Within DFT (PBEsol), tetragonal Mo2CdCaO8 (space group No. 82) (under biaxial strain of +1% in the (100) plane, other dimensions fixed) is found to have a mean nearest-neighbor separation of 1.881 Å, a minimum first-shell coordination distance d_min of Cd of 2.407 Å and a largest Cd–ligand distance in the first coordination shell of 2.449 Å. NbTiO4 (space group P4/mmm) (+1.6% uniaxial strain along [001], other dimensions held) was studied in DFT (PBEsol), where its mean nearest-neighbor separation equals 2.120 Å, its minimum first-shell coordination distance d_min of Nb equals 2.122 Å and its largest Nb–ligand distance in the first coordination shell equals 2.122 Å.